First-principles data

Ce-doped tetragonal Hf<sub>0.5</sub>Zr<sub>0.5</sub>O<sub>2</sub> (P42/nmc) with 6.25% of the cation sites substituted, clamped to the polar phase's (001) plane at -3% biaxial strain, in its own lowest orientation, one quasi-random Hf15Zr15Ce2O64 cell by DFT-r2SCAN (remark: not checked against measurements) -> calculated band gap (counting any defect levels) 2.7 eV
perovskite SrHfO3 with 1 Si for Hf in 8 formula units, stress-free, space group R-3 by DD-PBE0 on r2SCAN+rVV10 geometries (remark: not checked against measurements) -> calculated band gap 6.2 eV